Task: estimate the PBE0-D3(BJ)//ωB97X-D3(BJ) result for the gas-phase dissociative electron attachment e⁻ + GaEt3 → GaEt2⁻ + C2H5 (remark: not checked against measurements).
Answer: thermochemical threshold energy at 0 K 1.91 eV

Q: What does ωB97M-V//ωB97X-D3(BJ) give for gas-phase dissociative attachment (e + Ru(OH)3 → OH + Ru(OH)2⁻) (remark: not checked against measurements)?
A: The thermochemical threshold energy at 0 K is 1.47 eV.

Task: estimate the B2GP-PLYP-D3(BJ)//ωB97X-D3(BJ) result for gas-phase dissociative attachment (e + SeH(CF3) → CF3 + SeH⁻) (remark: not checked against measurements).
Answer: thermochemical threshold energy at 0 K 0.56 eV

Task: estimate the ωB97M-V//ωB97X-D3(BJ) result for I atom elimination from SiBrI3 upon gas-phase electron capture to leave the SiBrI2⁻ anion (remark: not checked against measurements).
Answer: thermochemical threshold energy at 0 K -0.48 eV

Task: estimate the PBE0-D3(BJ)//ωB97X-D3(BJ) result for the gas-phase dissociative electron attachment e⁻ + AlI → Al⁻ + I (remark: not checked against measurements).
Answer: thermochemical threshold energy at 0 K 3.16 eV

Task: estimate the CCSD(T)//ωB97X-D3(BJ) result for I⁻ production by DEA to gas-phase C2F3I with C2F3 as the neutral fragment (parent molecule: trifluoroiodoethylene) (remark: not checked against measurements).
Answer: thermochemical threshold energy at 0 K -0.08 eV

Q: What does B2GP-PLYP-D3(BJ)//ωB97X-D3(BJ) give for the gas-phase ion-pair formation e⁻ + Ta(OMe)4 → Ta(OMe)3⁺ + OCH3⁻ + e⁻ (remark: not checked against measurements)?
A: The thermochemical threshold energy at 0 K is 7.99 eV.

Q: What does B2GP-PLYP-D3(BJ)//ωB97X-D3(BJ) give for the reaction Ru(C2H4)(CO)2(g) + e⁻ → Ru(CO)2⁺(g) + C2H4(g) + 2e⁻ (remark: not checked against measurements)?
A: The thermochemical threshold energy at 0 K is 9.47 eV.

Q: What does B2GP-PLYP-D3(BJ)//ωB97X-D3(BJ) give for the gas-phase dissociative electron attachment e⁻ + TaCl(OMe) → TaCl + OCH3⁻ (remark: not checked against measurements; a ground state's spin is unsure; spin-contaminated)?
A: The thermochemical threshold energy at 0 K is 4.08 eV.

Task: estimate the PBE0-D3(BJ)//ωB97X-D3(BJ) result for the gas-phase dissociative ionization e⁻ + MgMe(NH2) → MgMe + NH2⁺ + 2 e⁻ (remark: not checked against measurements).
Answer: thermochemical threshold energy at 0 K 14.48 eV

Q: What does ωB97M-V//ωB97X-D3(BJ) give for the gas-phase electron-impact dissociative ionization e + FSO3H → OSFO2⁺ + H + 2e (parent molecule: fluorosulfonic acid) (remark: not checked against measurements)?
A: The thermochemical threshold energy at 0 K is 17.35 eV.

Task: estimate the CCSD(T)//ωB97X-D3(BJ) result for the gas-phase dissociative ionization e⁻ + YCl2(OEt) → YCl(OEt)⁺ + Cl + 2 e⁻ (remark: not checked against measurements).
Answer: thermochemical threshold energy at 0 K 11.26 eV

Q: What does PBE0-D3(BJ)//ωB97X-D3(BJ) give for Cl⁻ production by DEA to gas-phase CrOCl with CrO as the neutral fragment (remark: not checked against measurements)?
A: The thermochemical threshold energy at 0 K is 0.73 eV.

Task: estimate the PBE0-D3(BJ)//ωB97X-D3(BJ) result for the gas-phase dissociative electron attachment e⁻ + AlCl3(SMe2) → AlCl2(SMe2) + Cl⁻ (remark: not checked against measurements).
Answer: thermochemical threshold energy at 0 K 1.61 eV

Task: estimate the PBE0-D3(BJ)//ωB97X-D3(BJ) result for the gas-phase electron-impact dissociative ionization e + SiF3 → SiF2⁺ + F + 2e (remark: not checked against measurements).
Answer: thermochemical threshold energy at 0 K 15.12 eV

Task: estimate the r2SCAN-D4//ωB97X-D3(BJ) result for the gas-phase ion-pair formation e⁻ + ZrH3 → ZrH2⁺ + H⁻ + e⁻ (remark: not checked against measurements).
Answer: thermochemical threshold energy at 0 K 9.44 eV